First-principles data

[HSE06 on r²SCAN geometries] amorphous InGaZnO4 of low density (5.53 g/cm³), O atom (bonded to 1 In, 1 Ga and 1 Zn at 1.83 to 2.06 Å), defect-free, quenched sample 7 (remark: such values missed their lab check; a learned potential made the glass): C_Q(¹⁷O) = 4.98 MHz